Calculated properties

amorphous In-Ga-Zn oxide (In:Ga:Zn = 2:3:1), O atom (bonded to 2 In and 2 Zn; 3.64 Å from the defect) at interstitial H (charge -1; as H on metal; nearest metals Ga at 1.6 Å, In at 2.2 Å, Ga at 3.0 Å, Zn at 3.0 Å and Ga at 3.3 Å)
functional: DFT-r2SCAN
remark: not checked against measurements; a learned potential made the glass; usually not the lowest form at this charge; includes a lasting rearrangement of the glass; without the cell's charged background, about 0.2 eV higher per unit of positive charge; with the core hole its sign may differ
initial-state O 1s binding-energy shift (relative to its element's mean in the defect-free film): 0.41 eV
initial-state O 1s binding-energy shift (relative to the same atom without the defect): 0.08 eV

amorphous In-Zn oxide (In:Zn = 1:1), Zn atom (with a share of the trapped electrons; neighbours O at 1.95, 1.97 and 2.01 Å; nearest metal In at 2.65 Å; 4.96 Å from the defect) at interstitial H (charge -1; as a hydroxyl; nearest metals Zn at 2.3 Å, In at 2.5 Å, In at 2.6 Å, In at 2.8 Å and In at 2.8 Å)
functional: DFT-r2SCAN
remark: such values missed their lab check; a learned potential made the glass; metals trap two of the electrons, and in HSE06 such forms are almost never as stable as charge +1; includes a lasting rearrangement of the glass
quadrupole coupling C_Q of ⁶⁷Zn: -14.1 MHz
field-gradient asymmetry η: 0.67

uncovered (111) face of rhodium, intact adsorbed BMe3, at a coverage of 1.01/nm²
functional: r²SCAN on r²SCAN+rVV10 geometries
work function with the adsorbate: 4.33 eV

3C-silicon carbide, Rh at the C position, charge +1, defect conc. 1E20 cm-3, w/o free-carrier scattering
functional: HSE06 (partly with r²SCAN force constants) + T-matrix and Boltzmann transport
remark: the same calculation in r2SCAN missed its lab check on dopants that give free carriers; the defect's scattering is probably a little low; may not be converged in the phonon mesh; from a small supercell, whose images affect the defect strongly
lattice thermal conductivity at 300 K (free paths limited by boundaries to 20 nm): 30.4 W/(m K)
lattice thermal conductivity at 300 K (free paths limited by boundaries to 100 nm): 69.1 W/(m K)
lattice thermal conductivity at 300 K (free paths limited by boundaries to 1000 nm): 121 W/(m K)

thermal ALD of RuAl on Al-terminated RuAl(100) from Ru(tmm)(CO)3, then AlCl3, then H2, doses: 10 Pa for 2 s then 100 Pa for 10 s then 100 Pa for 10 s, with 5 s purges, tmm: trimethylenemethane
functional: a mean-field microkinetic model on rev-vdW-DF2 (worse than guessing on published processes)
remark: this model missed its lab check; growth from the precursor alone may be false; the model has no sink for the precursor's carbon, so any that stays limits growth; some by-products' volatility is assumed; no growth of RuAl, with solid C favoured; that may be false, as this functional puts deposition too far uphill; not yet steady
net Al growth per cycle (300 °C): 0.011 atoms/nm²
net Ru growth per cycle (300 °C): 0.041 atoms/nm²

gas-phase reaction MoO2I2 + H2 → MoO2HI + HI
functional: ωB97M-V//PBE0-D3(BJ)
remark: not checked against measurements
reaction enthalpy at 298 K: 115.3 kJ/mol
Gibbs energy of reaction at 298 K and 1 bar: 105 kJ/mol
Gibbs energy of reaction at 500 K and 1 bar: 97 kJ/mol
Gibbs energy of reaction at 700 K and 1 bar: 90 kJ/mol

InGaZnO4 (amorphous, low density, 5.24 g/cm³), O atom (bonded to 2 In and 2 Zn; to 1 In and 2 Zn without the defect; 3.11 Å from the defect) at an O vacancy (charge 0; the missing O was bonded to 3 In and 1 Zn; nearest metals In at 1.5 Å, In at 2.0 Å, Zn at 2.8 Å, In at 2.8 Å and In at 3.3 Å)
functional: HSE06 on r²SCAN geometries
remark: such values missed their lab check; a learned potential made the glass
quadrupole coupling C_Q of ¹⁷O: 1.22 MHz

clean (110) face of TiO2 in the rutile structure, surface Ti atom (bonded to 5 O, and to N of the adsorbate; 0.9 Å below the adsorbate-free surface's top heavy atom) beside the adsorbed product of the step SiMe3(NMe2) → SiMe3* + NMe2*, at a coverage of 0.87/nm²
functional: HSE06 ΔSCF on r²SCAN+rVV10 geometries
remark: its lab check passed, but had no case like this; the product may have lower forms; less sure for a transition metal in a compound
core-level Ti 2p3/2 binding-energy shift (relative to the substrate's own line): -0.80 eV

clean (111) facet of Cu, HfI4 adsorbed, slab cell with a surface area of 0.88 nm²
functional: transition-state theory on optB88-vdW//r²SCAN+rVV10
remark: not checked against measurements
Arrhenius activation energy of molecular desorption (250 °C): 1.99 eV
log10 of the rate constant of molecular desorption in s⁻¹ (150 °C): -6.3
log10 of the rate constant of molecular desorption in s⁻¹ (250 °C): -1.8
log10 of the rate constant of molecular desorption in s⁻¹ (350 °C): 1.3
log10 of the rate constant of molecular desorption in s⁻¹ (450 °C): 3.5

gaseous GaH3, name: gallium trihydride
functional: ωB97M-V//ωB97X-D3(BJ)
change in the cation's energy on relaxing from the neutral's geometry (the cation is in loosely held pieces): -0.96 eV
change in the anion's energy on relaxing from the neutral's geometry: -0.09 eV

an NbOI2-type monolayer of NbOCl2, at +2% strain along the halogen-bridged axis with the other axis held, in a form with no polar shift, on the polar form's lattice
functional: DFT-PBEsol
remark: not checked against measurements
energy relative to the polar form: 32.25 meV per 8-atom cell

*CH2C + *O → *CHC + *OH on Ru(10-11)
functional: harmonic transition-state theory on optB88-vdW//rev-vdW-DF2
remark: the same calculation in rev-vdW-DF2 missed its lab check on barriers
log10 of the forward rate constant in s⁻¹ (200 °C, per site at unit coverages): 0.2
log10 of the forward rate constant in s⁻¹ (300 °C, per site at unit coverages): 2.4
log10 of the forward rate constant in s⁻¹ (400 °C, per site at unit coverages): 4.0
log10 of the backward rate constant in s⁻¹ (300 °C, per site at unit coverages): 5.0